DFT results

[r2SCAN meta-GGA] oxygen vacancy in TiN(001)/a-HfO2/TiN(001) stack (+5.2 O/nm²), interface 1, a-HfO2 side, 7.8 Å from the electrode's surface plane, site bonded to 4 Hf, 8.6×10¹³ /cm² (remark: one site in one model; the defect moves or rebonds away from this site; includes another atom's leaving its site): charge state at the electrode's Fermi level = 2 e, number of Bader electrons that the electrode gains from the defect = 0.63, shortest distance across the vacancy, Hf-Hf = 3.38 Å